crystal & space group & method & result \\
\hline
La2Rh3IrSb4 & P-4m2 & r2SCAN & volume per atom 22 Å3/atom \\
Pt₈In₂As & P4/mmm & r2SCAN & optical reflectivity R at 450 nm 62 %; optical reflectivity R at 550 nm 65 %; optical reflectivity R at 633 nm 67 %; optical reflectivity R at 650 nm 67 % \\
Mg₄Ir₂SnGe & P6̄m2 & r2SCAN & ε2 at 3 eV excluding the intraband (Drude) term 7.8; ε2 at 5 eV excluding the intraband (Drude) term 8.8 \\
Hf₄SnC₂Te & P6̄m2 & r2SCAN & N(EF) with SOC 0.29 per eV per atom \\
beta-lithium hexafluorogallate & - & r²SCAN shifted to the HSE06 gap & direct absorption onset at α = 1 μm⁻¹ 9.36 eV; calculated onset–gap separation (E_onset − E_gap) 0.23 eV; direct absorption onset at α = 10 μm⁻¹ 9.78 eV; optical absorption coefficient for vertical transitions at a wavelength of 589 nm 0.00 per μm; limiting efficiency of a 0.5-micrometre-thick solar cell based on the direct absorption spectrum 0.0 % \\
Na2YBiS4 & P2/m & HSE06 & calculated minimum vertical gap between the valence and conduction bands 2.90 eV; calculated Eg^SOC 2.22 eV; calculated SOC-corrected minimum direct gap 2.37 eV \\
SrCaNi₃ & P3m1 & r²SCAN+rVV10 & Ni 3d PDOS per atom integrated over occupied states 9.0; occupied Ni 3d band center relative to the Fermi level -1.79 eV \\
MgZr4Se8 & C2/m & r2SCAN & color coordinate L* 67; CIE a* -6; CIE 1976 b* coordinate 13; CIELAB chroma C* 14 \\